Simulation summary

LDA predicts that lithium copper selenide (LiCuSe) [P63/mmc] has an average electron effective mass of 0.13 m_0. GGA-PBEsol gives ordered Al2Se2Te0.5S0.5 [Pmm2] (ε_biax = +1.5% in the (100) plane) an average electron effective mass of 0.28 m_0. HSE predicts that As2BGa2P [Imm2] has an average electron effective mass of 0.31 m_0. r2SCAN+D3(BJ) gives C3H5N9 [P-1] (ε_biax = +2% in the (001) plane) an average electron effective mass of 2.42 m_0. r²SCAN gives O5SiY2 [Pnma] an average electron effective mass of 0.52 m_0. r²SCAN gives In2Si2O7 [Fd-3m] (+2% biaxial strain in the (001) plane, other dimensions held) an average electron effective mass of 0.28 m_0. r2SCAN+rVV10 gives ordered In0.5Ga0.375Al0.125As [P-4m2] an average electron effective mass of 0.04 m_0. rVV10 predicts that C6H6S6 [P21/c] (uniaxial [010] strain of +1.6%) has an average electron effective mass of 1.53 m_0. r2SCAN+D3(BJ) gives Se2Si [Ibam] (remark: doubtful: it relaxed to a cell whose proportions differ from the given one's by over 8%) an average electron effective mass of 0.67 m_0. r²SCAN gives chalcopyrite CuAlSe2 [I-42d] an average electron effective mass of 0.15 m_0. vdW-DF-cx gives GeIn2S4 [C2/m] an average electron effective mass of 0.22 m_0. r²SCAN gives C7H6N2 [P21] (at 0.5 GPa) (remark: doubtful) an average electron effective mass of 2.94 m_0.